Simulation summary

Task: estimate the HSE06 result for TlLa5Te8 (space group I-4).
Answer: calculated min. direct gap 1.90 eV

Q: What does Boltzmann equation in PET-MAD, on a structure that the potential relaxed and DFT didn't give for NaLuGe (space group F-43m) (temperature: 300, grain: 50)?
A: The off-diagonal fraction κ_OD/κ_L at 300 K (phonon Boltzmann transport, MLFF) is 1 %, the relative contribution of four-phonon processes to the scattering of heat-carrying modes at 300 K, from the Boltzmann transport equation with a machine-learned potential is 14 %, the phonon mean free path at 50% cumulative lattice thermal conductivity at 300 K (BTE, machine-learning potential) is 624.4 nm and the orientationally averaged lattice thermal conductivity κ_lat with grain-boundary scattering (d = 50 nm, T = 300 K, ML potential, BTE) is 2.43 W/m-K.

Q: What does r2SCAN, for the best-conducting or the mean polarisation give for Ca2Al3Si4 (space group Cmc21)?
A: The lowest plasmon energy for the most conductive or the average polarisation is 15.10 eV.

Task: estimate the r2SCAN result for ScZrTcPt (space group F-43m).
Answer: net magnetization 0.00 Bohr magnetons per atom

Task: estimate the r2SCAN result for BaLaPd2P2 (space group P21).
Answer: volume per atom 22.9 Å^3/atom

Task: estimate the r2SCAN result for Ni2CoO4 (space group Cmmm).
Answer: maximum on-site magnetic moment 1.37 μB, spontaneous magnetization 0.07 T, absolute value of the spin polarization at E_F 53 % and ferromagnetic stabilization energy relative to the lowest competing magnetic order -8 meV per magnetic atom

Q: What does r2SCAN give for ScHfAl3C4 (space group P63mc)?
A: The heat of formation is -0.58 eV per atom.

Task: estimate the PBEsol result for LaPtP (space group P63/mmc).
Answer: room-temperature resistivity 49.1 μΩ-cm